PBEsol run on delafossite CuScO2 in R-3m, +0.75% shear strain between [11-20] and [1-100] (remark: doubtful) finished: orientationally averaged effective hole mass (harmonic average) = 0.895 mₑ
rSCAN run on AsSbSeTe2, 2D sheet (remark: doubtful) finished: electron affinity = 4.2 eV
WC run on FeCsSe2 in Immm, no spin (remark: doubtful) finished: near-Fermi-level density of states (DOS, window half-width ≈ 0.4 eV) = 0.999 states/eV per atom
LDA run on PdAg2H2 in I4/mmm finished: near-Fermi-level density of states (DOS, window half-width ≈ 0.2 eV) = 0.183 states/eV per atom